Simulation summary

Crystal  Space group  System  Functional  Remark  Defect formation enthalpy ΔHf [eV]
MgIr2O4  Fd-3m  neutral Mg-site vacancy (V_Mg), 28-atom cell, μi = μi(pure element)  SevenNet-0 (machine-learned potential)  -  1.89
Fe6Co3PdNi2  Cmmm  neutral Co-site vacancy (V_Co) (next to 8 Fe, 3 Ni and 1 Pd), 24-atom cell, μi = μi(pure element)  MACE-MPA-0 (machine-learned potential)  -  1.59
NbMoGe4  Pmc21  neutral Mo vacancy, 24-atom cell, from the pure elements  DFT-PBEsol  -  2.52
SnSb2Te4  -  neutral Sn-site vacancy (V_Sn) in a sheet, 28-atom cell, μi = μi(pure element)  vdW-DF  doubtful: it includes the strain energy of another functional's geometry  1.33
WSSe  P-6m2  neutral Se-site vacancy (V_Se), 24-atom cell, μi = μi(pure element)  DFT-PBE  doubtful: it includes the strain energy of another functional's geometry  2.45
TiVSi4  P2/c  neutral Ti-site vacancy (v_Ti), 24-atom cell, μi = μi(pure element)  DFT (LDA)  -  3.43
NaSbSeTe  Pmn21  neutral interstitial Se (Se_i), 32-atom cell, μi = μi(pure element)  PET-OMAD-S+D3(BJ) (machine-learned potential)  -  0.90
CaMgO4  P21/c  neutral Ca on the Mg site (Ca_Mg), 24-atom cell, μi = μi(pure element)  DFT-PBE  doubtful: it includes the strain energy of another functional's geometry  -0.06
In2GaN3  P3m1  neutral H interstitial, 36-atom cell, from the pure elements  DFT (LDA)  doubtful: it includes the strain energy of another functional's geometry  0.37
SnGe7Si2  Cm  neutral Sn-site vacancy (V_Sn), 40-atom cell, μi = μi(pure element)  DFT-PBEsol  -  1.67
CdZn3Sn2O8  Imm2  neutral interstitial Sn (Sn_i), 28-atom cell, μi = μi(pure element)  SevenNet-l3i5+D3(BJ) (machine-learned potential)  -  3.88
SnSiO4  P-421m  neutral Si-site vacancy (V_Si), 24-atom cell, μi = μi(pure element)  PBE+D3(BJ)  doubtful: it includes the strain energy of another functional's geometry  13.01
MgTaNbO6  P-421m  neutral Nb-on-Ta antisite, 36-atom cell, from the pure elements  SevenNet-0 (machine-learned potential)  -  1.22
L10 PtMn  -  neutral Mn-site vacancy (V_Mn), 32-atom cell, Pt-rich growth conditions  DFT-PBE  -  1.01
Ru2CoSn  Fm-3m  neutral Co-on-Sn antisite, 32-atom cell, from the pure elements  DFT-PBEsol  -  1.22
Ba3ZrRu2O9  P63/mmc  neutral O vacancy (next to 2 Ru), 30-atom cell, from the pure elements  DFT-PBEsol  -  3.69
MgHgSeTe  R3m  neutral H interstitial defect (H_i), 28-atom cell, μi = μi(pure element)  MACE-MPA-0+D3(BJ) (machine-learned potential)  -  0.84
stannite-type Cu2ZnSnS4  -  neutral interstitial S (S_i), 32-atom cell, μi = μi(pure element)  BLYP+D3  doubtful: it includes the strain energy of another functional's geometry  2.78
Hf2GaSb3  P-4m2  neutral Hf-site vacancy (V_Hf), 24-atom cell, μi = μi(pure element)  PET-OMat-S (machine-learned potential)  -  3.05
PbSnSTe  R3m  neutral Sn vacancy, 28-atom cell, from the pure elements  PET-OMat-S (machine-learned potential)  -  0.93
zinc-blende CdTe  F-43m  neutral Cd vacancy, 32-atom cell, Cd-rich  WC  -  2.34
rocksalt PbTe  Fm-3m  neutral F interstitial defect (F_i), 32-atom cell, Te-rich growth conditions  SevenNet-l3i5 (machine-learned potential)  -  -2.51
GaAlB2N4  P3m1  neutral N vacancy (next to 4 B), 32-atom cell, from the pure elements  DFT-PBE  doubtful: it includes the strain energy of another functional's geometry  5.69
InAl3O6  R3  neutral Li interstitial defect (Li_i), 40-atom cell, μi = μi(pure element)  DFT-PBEsol  -  1.03